Relaxed structures from a DFT study of RuCp2 adsorbed on bare Au(111)

They can include metastable forms and reference structures, such as a clean host or a free molecule. Learned potentials proposed many of the starting structures, and made any amorphous part.

A slab (Au64C10H10Ru), relaxed in r2SCAN+rVV10 with the first 32 atoms held:
85
Lattice="11.5975 0 0 -5.7987 10.0437 0 0 0 28" pbc="T T F"
Au 0 1.674 5
Au 2.899 1.674 5
Au 5.799 1.674 5
Au 8.698 1.674 5
Au -1.45 4.185 5
Au 1.45 4.185 5
Au 4.349 4.185 5
Au 7.248 4.185 5
Au -2.899 6.696 5
Au 0 6.696 5
Au 2.899 6.696 5
Au 5.799 6.696 5
Au -4.349 9.207 5
Au -1.45 9.207 5
Au 1.45 9.207 5
Au 4.349 9.207 5
Au 1.45 0.837 7.367
Au 4.349 0.837 7.367
Au 7.248 0.837 7.367
Au 10.148 0.837 7.367
Au 0 3.348 7.367
Au 2.899 3.348 7.367
Au 5.799 3.348 7.367
Au 8.698 3.348 7.367
Au -1.45 5.859 7.367
Au 1.45 5.859 7.367
Au 4.349 5.859 7.367
Au 7.248 5.859 7.367
Au -2.899 8.37 7.367
Au 0 8.37 7.367
Au 2.899 8.37 7.367
Au 5.799 8.37 7.367
Au 2.836 0.037 9.716
Au 5.741 0.035 9.721
Au 8.645 0.036 9.716
Au 11.54 0.035 9.717
Au 1.391 2.544 9.716
Au 4.289 2.547 9.716
Au 7.193 2.546 9.717
Au 10.092 2.543 9.718
Au -0.057 5.051 9.716
Au 2.842 5.054 9.716
Au 5.74 5.057 9.72
Au 8.64 5.053 9.716
Au -1.507 7.567 9.723
Au 1.392 7.566 9.721
Au 4.293 7.568 9.716
Au 7.188 7.568 9.716
Au -0.084 1.723 12.11
Au 2.811 1.731 12.109
Au 5.714 1.738 12.094
Au 8.617 1.727 12.106
Au -1.536 4.229 12.105
Au 1.369 4.229 12.11
Au 4.264 4.236 12.112
Au 7.163 4.235 12.108
Au -2.996 6.738 12.092
Au -0.082 6.728 12.085
Au 2.826 6.739 12.099
Au 5.713 6.746 12.112
Au -4.441 9.256 12.11
Au -1.55 9.267 12.082
Au 1.38 9.263 12.084
Au 4.27 9.256 12.111
H 4.199 0.211 15.045
H 6.897 0.309 15.082
H -0.1 6.148 15.13
C -0.139 7.227 15.105
H -2.342 7.654 15.063
H 2.027 7.816 15.126
C -1.327 8.025 15.082
C 0.988 8.111 15.115
C -0.935 9.404 15.059
C 0.497 9.456 15.085
Ru -0.214 8.475 16.896
H 4.193 0.312 18.642
H 6.888 0.329 18.692
H -0.234 6.215 18.746
C -0.24 7.294 18.726
H -2.424 7.786 18.677
C -1.4 8.126 18.689
C 0.911 8.141 18.73
C -0.966 9.487 18.671
C 0.461 9.496 18.697
H 1.939 7.815 18.756

A slab (Au64C10H10Ru), relaxed in r2SCAN+rVV10 with the first 32 atoms held:
85
Lattice="11.5975 0 0 -5.7987 10.0437 0 0 0 28" pbc="T T F"
Au 0 1.674 5
Au 2.899 1.674 5
Au 5.799 1.674 5
Au 8.698 1.674 5
Au -1.45 4.185 5
Au 1.45 4.185 5
Au 4.349 4.185 5
Au 7.248 4.185 5
Au -2.899 6.696 5
Au 0 6.696 5
Au 2.899 6.696 5
Au 5.799 6.696 5
Au -4.349 9.207 5
Au -1.45 9.207 5
Au 1.45 9.207 5
Au 4.349 9.207 5
Au 1.45 0.837 7.367
Au 4.349 0.837 7.367
Au 7.248 0.837 7.367
Au 10.148 0.837 7.367
Au 0 3.348 7.367
Au 2.899 3.348 7.367
Au 5.799 3.348 7.367
Au 8.698 3.348 7.367
Au -1.45 5.859 7.367
Au 1.45 5.859 7.367
Au 4.349 5.859 7.367
Au 7.248 5.859 7.367
Au -2.899 8.37 7.367
Au 0 8.37 7.367
Au 2.899 8.37 7.367
Au 5.799 8.37 7.367
Au 2.844 0.029 9.717
Au 5.743 0.029 9.716
Au 8.642 0.032 9.72
Au 11.541 0.032 9.72
Au 1.391 2.541 9.713
Au 4.293 2.546 9.721
Au 7.195 2.544 9.717
Au 10.092 2.543 9.72
Au -0.057 5.055 9.717
Au 2.846 5.053 9.722
Au 5.741 5.053 9.722
Au 8.643 5.055 9.718
Au -1.507 7.563 9.72
Au 1.391 7.565 9.716
Au 4.295 7.566 9.717
Au 7.194 7.564 9.718
Au -0.084 1.719 12.109
Au 2.812 1.718 12.092
Au 5.723 1.71 12.089
Au 8.618 1.721 12.109
Au -1.532 4.231 12.109
Au 1.365 4.225 12.094
Au 4.269 4.231 12.123
Au 7.169 4.233 12.104
Au -2.98 6.742 12.109
Au -0.082 6.74 12.108
Au 5.721 6.743 12.102
Au 2.814 6.751 12.091
Au -4.431 9.252 12.107
Au -1.532 9.25 12.107
Au 1.368 9.252 12.109
Au 4.269 9.255 12.108
H 3.703 1.787 14.616
H 6.102 3.037 14.632
H 2.019 5.138 14.59
H 4.417 6.382 14.678
C 4.25 2.107 15.494
C 5.519 2.766 15.502
C 2.575 5.385 15.485
C 3.844 6.044 15.532
Ru 4.032 4.064 16.442
C 3.834 1.931 16.848
C 2.163 5.121 16.825
C 5.887 2.998 16.862
C 4.215 6.187 16.903
H 1.246 4.635 17.12
H 2.918 1.462 17.172
H 6.793 3.476 17.199
H 5.12 6.648 17.268
C 4.846 2.481 17.694
C 3.177 5.617 17.702
H 4.827 2.502 18.772
H 3.16 5.572 18.781

A slab (Au64C10H10Ru), relaxed in r2SCAN+rVV10 with the first 32 atoms held:
85
Lattice="11.5975 0 0 -5.7987 10.0437 0 0 0 28" pbc="T T F"
Au 0 1.674 5
Au 2.899 1.674 5
Au 5.799 1.674 5
Au 8.698 1.674 5
Au -1.45 4.185 5
Au 1.45 4.185 5
Au 4.349 4.185 5
Au 7.248 4.185 5
Au -2.899 6.696 5
Au 0 6.696 5
Au 2.899 6.696 5
Au 5.799 6.696 5
Au -4.349 9.207 5
Au -1.45 9.207 5
Au 1.45 9.207 5
Au 4.349 9.207 5
Au 1.45 0.837 7.367
Au 4.349 0.837 7.367
Au 7.248 0.837 7.367
Au 10.148 0.837 7.367
Au 0 3.348 7.367
Au 2.899 3.348 7.367
Au 5.799 3.348 7.367
Au 8.698 3.348 7.367
Au -1.45 5.859 7.367
Au 1.45 5.859 7.367
Au 4.349 5.859 7.367
Au 7.248 5.859 7.367
Au -2.899 8.37 7.367
Au 0 8.37 7.367
Au 2.899 8.37 7.367
Au 5.799 8.37 7.367
Au 2.839 0.034 9.715
Au 5.744 0.034 9.717
Au 8.643 0.032 9.718
Au 11.539 0.032 9.72
Au 1.392 2.54 9.715
Au 4.292 2.543 9.72
Au 7.191 2.543 9.72
Au 10.091 2.542 9.718
Au -0.057 5.057 9.721
Au 2.845 5.055 9.716
Au 5.742 5.054 9.72
Au 8.639 5.052 9.714
Au -1.504 7.564 9.721
Au 1.39 7.564 9.721
Au 4.293 7.567 9.717
Au 7.19 7.567 9.717
Au -0.084 1.72 12.107
Au 2.816 1.721 12.109
Au 5.717 1.722 12.108
Au 8.615 1.719 12.108
Au -1.538 4.23 12.097
Au 1.373 4.223 12.088
Au 4.268 4.232 12.109
Au 7.163 4.23 12.109
Au -2.988 6.737 12.092
Au -0.084 6.743 12.122
Au 2.819 6.746 12.099
Au 5.714 6.743 12.109
Au -4.434 9.253 12.108
Au -1.54 9.263 12.087
Au 1.369 9.253 12.102
Au 4.267 9.254 12.109
H -0.378 4.332 14.627
H 1.876 5.822 14.609
H -2.437 7.461 14.617
H -0.184 8.954 14.616
C 0.139 4.714 15.497
C 1.332 5.502 15.487
C -1.888 7.785 15.492
C -0.697 8.577 15.49
Ru -0.274 6.648 16.431
C 1.686 5.784 16.841
C -2.234 7.509 16.848
C -0.307 8.789 16.847
C -0.244 4.51 16.857
H -1.103 3.951 17.195
H 2.541 6.358 17.164
H -3.085 6.934 17.18
H 0.552 9.351 17.178
C 0.712 5.171 17.688
C -1.257 8.129 17.686
H 0.701 5.201 18.766
H -1.239 8.104 18.765

A slab (Au64C10H10Ru), relaxed in rev-vdW-DF2 with the first 32 atoms held:
85
Lattice="11.688 0 0 -5.844 10.1221 0 0 0 28.2184" pbc="T T F"
Au 0 1.687 5.039
Au 2.922 1.687 5.039
Au 5.844 1.687 5.039
Au 8.766 1.687 5.039
Au -1.461 4.218 5.039
Au 1.461 4.218 5.039
Au 4.383 4.218 5.039
Au 7.305 4.218 5.039
Au -2.922 6.748 5.039
Au 0 6.748 5.039
Au 2.922 6.748 5.039
Au 5.844 6.748 5.039
Au -4.383 9.279 5.039
Au -1.461 9.279 5.039
Au 1.461 9.279 5.039
Au 4.383 9.279 5.039
Au 1.461 0.844 7.425
Au 4.383 0.844 7.425
Au 7.304 0.844 7.425
Au 10.227 0.844 7.425
Au 0 3.374 7.425
Au 2.922 3.374 7.425
Au 5.844 3.374 7.425
Au 8.766 3.374 7.425
Au -1.461 5.905 7.425
Au 1.461 5.905 7.425
Au 4.383 5.905 7.425
Au 7.304 5.905 7.425
Au -2.922 8.435 7.425
Au 0 8.435 7.425
Au 2.922 8.435 7.425
Au 5.844 8.435 7.425
Au 2.863 0.034 9.793
Au 5.788 0.032 9.797
Au 8.715 0.033 9.792
Au 11.634 0.033 9.793
Au 1.405 2.56 9.793
Au 4.326 2.563 9.793
Au 7.251 2.563 9.794
Au 10.173 2.561 9.794
Au -0.055 5.088 9.792
Au 2.868 5.09 9.792
Au 5.788 5.093 9.796
Au 8.71 5.09 9.793
Au -1.518 7.623 9.795
Au 1.407 7.623 9.795
Au 4.33 7.624 9.791
Au 7.248 7.624 9.793
Au -0.078 1.731 12.202
Au 2.841 1.734 12.204
Au 5.764 1.74 12.192
Au 8.689 1.734 12.2
Au -1.542 4.258 12.199
Au 1.385 4.258 12.2
Au 4.303 4.261 12.204
Au 7.224 4.262 12.202
Au -3.01 6.789 12.191
Au -0.08 6.781 12.177
Au 2.853 6.787 12.187
Au 5.764 6.793 12.204
Au -4.466 9.323 12.203
Au -1.551 9.328 12.184
Au 1.393 9.328 12.179
Au 4.309 9.323 12.2
H 1.344 6.582 15.246
H 5.82 0.634 15.32
H -1.373 6.576 15.296
C -0.735 7.457 15.303
C 0.702 7.46 15.276
C -1.182 8.822 15.325
C 1.142 8.828 15.281
H -2.217 9.155 15.35
H 2.177 9.165 15.271
C -0.022 9.669 15.321
Ru 0.017 8.421 17.115
H -1.289 6.518 18.929
H 1.423 6.534 18.869
C -0.655 7.4 18.926
C 0.779 7.408 18.894
C 1.215 8.774 18.908
H 2.246 9.116 18.894
C 0.051 9.611 18.947
H 5.89 0.575 18.971
C -1.104 8.761 18.959
H -2.139 9.091 18.991

A slab (Au64C10H10Ru), relaxed in vdW-DF2 with the first 32 atoms held:
85
Lattice="12.3119 0 0 -6.1559 10.6624 0 0 0 29.7248" pbc="T T F"
Au 0 1.777 5.308
Au 3.078 1.777 5.308
Au 6.156 1.777 5.308
Au 9.234 1.777 5.308
Au -1.539 4.443 5.308
Au 1.539 4.443 5.308
Au 4.617 4.443 5.308
Au 7.694 4.443 5.308
Au -3.078 7.109 5.308
Au 0 7.109 5.308
Au 3.078 7.109 5.308
Au 6.156 7.109 5.308
Au -4.617 9.774 5.308
Au -1.539 9.774 5.308
Au 1.539 9.774 5.308
Au 4.617 9.774 5.308
Au 1.539 0.889 7.821
Au 4.617 0.889 7.821
Au 7.694 0.889 7.821
Au 10.773 0.889 7.821
Au 0 3.554 7.821
Au 3.078 3.554 7.821
Au 6.156 3.554 7.821
Au 9.234 3.554 7.821
Au -1.539 6.22 7.821
Au 1.539 6.22 7.821
Au 4.617 6.22 7.821
Au 7.694 6.22 7.821
Au -3.078 8.886 7.821
Au 0 8.886 7.821
Au 3.078 8.886 7.821
Au 6.156 8.886 7.821
Au 3.003 0.047 10.306
Au 6.097 0.042 10.31
Au 9.192 0.043 10.306
Au 12.255 0.039 10.317
Au 1.478 2.705 10.318
Au 4.553 2.709 10.31
Au 7.641 2.708 10.312
Au 10.719 2.705 10.319
Au -0.056 5.357 10.31
Au 3.023 5.365 10.314
Au 6.097 5.37 10.319
Au 9.174 5.367 10.315
Au -1.602 8.031 10.31
Au 1.488 8.027 10.308
Au 4.564 8.033 10.313
Au 7.632 8.035 10.314
Au 6.066 1.851 12.848
Au -0.084 7.156 12.829
Au -1.654 9.845 12.814
Au 1.476 9.834 12.809
Au -0.087 1.837 12.885
Au 2.984 1.845 12.886
Au 9.15 1.84 12.871
Au -1.627 4.502 12.877
Au 1.454 4.5 12.886
Au 4.527 4.502 12.886
Au 7.606 4.504 12.877
Au -3.176 7.165 12.866
Au 3.004 7.156 12.871
Au 6.068 7.166 12.885
Au -4.716 9.835 12.888
Au 4.54 9.83 12.884
H 6.756 0.791 16.155
C 1.105 9.264 16.214
H 2.183 9.26 16.188
C -1.104 9.99 16.224
C 0.264 10.429 16.202
H -1.974 10.627 16.208
H 0.587 7.078 16.256
H -1.983 7.923 16.262
C 0.257 8.105 16.252
C -1.108 8.553 16.26
Ru -0.092 9.312 18.128
H 4.298 0.134 20.024
H 6.903 0.847 19.967
C 0.259 8.182 20.048
C 1.155 9.302 20.006
H 2.232 9.252 20.001
C -1.018 10.123 20.019
C 0.367 10.502 19.988
H 0.544 7.143 20.08
H -1.985 8.098 20.094
C -1.085 8.689 20.055
